First-principles data

Calculations on Zn2SbBr (I-42d) with r²SCAN yield a lowest optical phonon at the zone centre (negative if imaginary) of 24.29 cm⁻¹, a mean electronic relative permittivity of 7.212 and a long-wavelength refractive index (mean over directions) of 2.685. Calculations on Na3SbTe3 (R3m) with GGA-PBEsol yield a lowest optical phonon at the zone centre (negative if imaginary) of 37.98 cm⁻¹. With PET-OMat-S+D3(BJ) (machine-learned potential), we obtain for BaCaPBr (R3m) a lowest optical phonon at the zone centre (negative if imaginary) of 69.43 cm⁻¹, a mean lattice thermal conductivity at 300 K of 1.726 W/(m K), a lattice thermal conductivity across the c axis at 300 K of 1.966 W/(m K), a lattice thermal conductivity along the c axis at 300 K of 1.244 W/(m K) and a mean lattice thermal conductivity at 300 K with a single isotope of each element of 1.735 W/(m K). With PET-OMat-S (machine-learned potential), we obtain for Al₂AsBi (C222) a lowest optical phonon at the zone centre (negative if imaginary) of 51.94 cm⁻¹, a mean lattice thermal conductivity at 300 K of 12.23 W/(m K) and a mean lattice thermal conductivity at 300 K with a single isotope of each element of 12.23 W/(m K). With MACE-MPA-0 (machine-learned potential), we obtain for MoCu4 (R-3m) (on the lattice of MoPd4) a lowest optical phonon at the zone centre (negative if imaginary) of 47.23 cm⁻¹. With r²SCAN, we obtain for Zn₄CdS₃Te₂ (R3m) ((112̄0) plane strained biaxially by -1.5%) a lowest optical phonon at the zone centre (negative if imaginary) of 26.44 cm⁻¹. With r²SCAN, we obtain for Sn₂Cd₂PAs₃ (C2) a lowest optical phonon at the zone centre (negative if imaginary) of 47.45 cm⁻¹. With HSE06+D3(BJ), we obtain for In2BiSbS2 (Cm) (-1% uniaxial strain along [010]) a lowest optical phonon at the zone centre (negative if imaginary) of 47.65 cm⁻¹. Calculations on PdPtRuTa (Pmmm) with HSE (remark: doubtful: differences from other cells or methods may come from unequal k-meshes, smearings or other settings) yield a lowest optical phonon at the zone centre (negative if imaginary) of 94.21 cm⁻¹. Calculations on CoC₂N₂S₂ (C2/m) (at a pressure of 1 GPa) with r²SCAN+rVV10 yield a lowest optical phonon at the zone centre (negative if imaginary) of 148.3 cm⁻¹. Calculations on V3Cr5 (P4/mmm) with r²SCAN yield a lowest optical phonon at the zone centre (negative if imaginary) of 80.80 cm⁻¹. Calculations on CuAgF₆ (R3̄) ((112̄0) plane strained biaxially by -1.2%) with HISS yield a lowest optical phonon at the zone centre (negative if imaginary) of 131.3 cm⁻¹. Calculations on C15 Cr₂Nb (under uniaxial strain of +1.6% in the [001] direction, other dimensions fixed) with HSE yield a lowest optical phonon at the zone centre (negative if imaginary) of 191.3 cm⁻¹. Calculations on Ga₂InP₃ (I4̄m2) (at a pressure of 8 GPa) with GFN1-xTB (tight binding) yield a lowest optical phonon at the zone centre (negative if imaginary) of 51.80 cm⁻¹. Calculations on GaIn₄P₄As (I4̄m2) (at a pressure of 1 GPa) with GFN1-xTB (tight binding) yield a lowest optical phonon at the zone centre (negative if imaginary) of 24.90 cm⁻¹. With r²SCAN, we obtain for CaB₂SnO₆ (R3̄c) a lowest optical phonon at the zone centre (negative if imaginary) of 60.26 cm⁻¹. Calculations on AlGaB₂N₄ (R3m) ((0001) plane strained biaxially by -1%) with r²SCAN yield a lowest optical phonon at the zone centre (negative if imaginary) of 129.9 cm⁻¹, a mean lattice thermal conductivity at 300 K of 34.00 W/(m K), a lattice thermal conductivity across the c axis at 300 K of 40.51 W/(m K) and a mean lattice thermal conductivity at 300 K with a single isotope of each element of 35.30 W/(m K). Calculations on InGa6N7 (R3m) with r²SCAN yield a lowest optical phonon at the zone centre (negative if imaginary) of 55.61 cm⁻¹, a mean lattice thermal conductivity at 300 K of 86.81 W/(m K), a lattice thermal conductivity across the c axis at 300 K of 105.2 W/(m K), a lattice thermal conductivity along the c axis at 300 K of 50.03 W/(m K) and a mean lattice thermal conductivity at 300 K with a single isotope of each element of 102.9 W/(m K). With GGA-PBEsol, we obtain for Zn₂MgTe₃ (P3m1) a lowest optical phonon at the zone centre (negative if imaginary) of 33.84 cm⁻¹. Calculations on Zr2SiGeO8 (I-4m2) with SevenNet-0 (machine-learned potential) yield a lowest optical phonon at the zone centre (negative if imaginary) of 122.7 cm⁻¹. With HSE06+D3(BJ), we obtain for 1T-VSe₂ ((0001) plane strained biaxially by +1.6%) a lowest optical phonon at the zone centre (negative if imaginary) of 151.8 cm⁻¹. With r²SCAN, we obtain for SrP (P6̄2m) a lowest optical phonon at the zone centre (negative if imaginary) of 104.7 cm⁻¹, a mean lattice thermal conductivity at 300 K of 5.101 W/(m K), a lattice thermal conductivity across the c axis at 300 K of 4.976 W/(m K), a lattice thermal conductivity along the c axis at 300 K of 5.353 W/(m K) and a mean lattice thermal conductivity at 300 K with a single isotope of each element of 5.119 W/(m K). With GGA-PBEsol, we obtain for CuSr₂Ge (R3m) a lowest optical phonon at the zone centre (negative if imaginary) of 76.90 cm⁻¹, a resistivity from phonons at 300 K (in the basal plane) of 47.54 μΩ cm, a resistivity from phonons at 300 K (along c) of 672.7 μΩ cm, an electron-phonon coupling constant λ of 0.429 and an electrons' mean free path at 300 K of 3.972 nm. With GGA-PBEsol, we obtain for ZnBe₅ (F4̄3m) a lowest optical phonon at the zone centre (negative if imaginary) of 235.0 cm⁻¹, an electron-phonon coupling constant λ of 0.297 and an electrons' mean free path at 300 K of 16.74 nm.